TASK predicts that near-interface N_O in an a-HfO2/a-InGaZn4O7 stack (4.0 Å deep in the a-InGaZn4O7 layer measured from interface 2, bonded to 1 Ga and 2 Zn) (remark: one site in one model; shallow levels aren't counted; includes a wider rearrangement of the stack; a more oxidized form may be more stable) has a stable charge with the Fermi level at the VBM of amorphous InGaZn4O7 of 5 e and a stable charge with the Fermi level at the CBM of amorphous InGaZn4O7 of -1 e.